Computed values

With DFT (PBEsol), we obtain for In10Sb3PAs6 (P1) an excess enthalpy over a mechanical mixture of C2 In5P2As3 and C2 In5Sb2As3 of 5.725 meV per atom.